Calculated properties

crystal; symmetry; system; method; remark; result; measured
TaRu3Al2; #123; lattice fixed to that of TaRu3In2; HISS; -; computed VBM–CBM gap 0.00 eV; -
KH2I; #11; -; SCAN+rVV10; -; enthalpy of formation -0.89 eV atom⁻¹; -
BaCu3O4; #65; uniaxial strain ε = +3% along [001]; r2SCAN; -; lowest zone-center optical phonon frequency (negative if imaginary) 103.4 cm^-1; -
Rb2SnHg2Te4; #12; -; MS0; doubtful: the gap is so narrow that the bands may be inverted; hole eff. mass (directional harmonic avg.) 0.756 m₀; -
tetragonal perovskite SrRuO3; #140; -; PBEsol; -; magnetic moment per atom 0.33 μ_B/atom; SrRuO3 (perovskite): saturation moment per atom 0.32 μB (approximate, ground state)
Y3AuAg2; #164; -; PET-OMAD-S (machine-learned potential); without LO-TO splitting; top zone-centre optical mode 148 cm^-1; -
CsH2As; C2; -; AFQMC; -; atomisation energy per atom 2.431 eV atom⁻¹; -
Hf2GaC; #160; -; PET-OMAD-S (machine-learned potential); -; enthalpy of formation -0.79 eV atom⁻¹; -
Ge4S6SeTe; R3m; -; PET-OMat-S (machine-learned potential); -; "polycrystalline shear modulus in the Voigt-Reuss-Hill approximation 23.29 GPa; Hill-averaged Young's modulus 60.00 GPa; single-crystal elastic constant C11 77.59 GPa; single-crystal elastic constant C12 29.05 GPa; single-crystal elastic constant C13 28.53 GPa; single-crystal elastic constant C33 99.83 GPa"; -
Cs2Na2TiTe4; #21; -; r2SCAN+D3(BJ)-ATM; -; atomic volume 41.7 Å³/atom; -
ordered RbZnAs0.5Sb0.5; #187; -; GAM; -; "single-crystal elastic constant C44 9.76 GPa; Poisson's ratio (Voigt–Reuss–Hill average) 0.227; polycrystalline P-wave velocity 3.225 km s⁻¹; transverse sound velocity v_t of the polycrystalline aggregate 1.917 km s⁻¹; θ_D^el 194.7 K"; -
HfPdCuSi2; #119; -; PBEsol; -; atomic volume 14.6 Å³/atom; -
RbAgGaF5; #47; -; r2SCAN+D4; -; atomic volume 16.3 Å³/atom; -
Na2MoF5; #123; -; HSE06; not the ground state; atomic volume 17.4 Å³/atom; -
InGaB3P5; #8; -; HSE06; -; effective mass of electrons 0.39 m₀; -
Fe2CoNiPd4P4; #121; +2.25% shear, axes [100] and [001]; MACE-MPA-0 (machine-learned potential); -; lowest zone-center optical phonon frequency (negative if imaginary) 65.82 cm^-1; -
Sn2PAs; R3m; -; r2SCAN; -; atomic volume 33.1 Å³/atom; -
Sn3Ge3S2Te4; #8; -; PBEsol; doubtful: the gap is so narrow that the bands may be inverted; hole eff. mass (directional harmonic avg.) 0.133 m₀; -
Ni2In-type CaH2; -; initial space group P63/mmc; LDA; -; energy per atom referenced to the Pnma structure 37.56 meV per atom; -
MgC2; #136; -; PBEsol; -; atomic volume 12.6 Å³/atom; -
ScNb2Al4; #139; lattice fixed to that of ScW2Al4; PBEsol; -; D(E) averaged from about 0.2 eV below to about 0.2 eV above E_F 0.483 states/eV per atom; -
Lu2BiPO6; #160; -; PBEsol; without LO-TO splitting; top zone-centre optical mode 788 cm^-1; -
NbVF6; #139; uniaxial strain ε = -0.5% along [110]; LDA; -; magnetic moment per atom 0.00 μ_B/atom; -
Sn2SiS2Se4; P3m1; -; r2SCAN+D3(BJ); -; computed VBM–CBM gap 0.42 eV; -